Simulation summary

## SiO2/Si(110), Si atom (bonded to 3 Si at 2.35 to 2.42 Å; 2.1 Å from the defect's centre; 8.8 Å into the Si from the interface) at a Si vacancy (charge -2; 8.6 Å into the Si from the interface) in a stack
PBEsol ΔSCF on HSE06 geometries results
remark: atoms' shifts narrowly missed their lab check; one small model of the interface; the frozen core made Si's shifts 12% too large in test molecules
Si 2p BE shift (zero at the mean line inside defect-free Si): -0.81 eV
Si 2p ΔBE (initial-state part, ref. mean BE inside the Si without the defect): -0.63 eV
final-state contribution to the Si 2p core-level shift relative to the mean line inside defect-free Si: -0.18 eV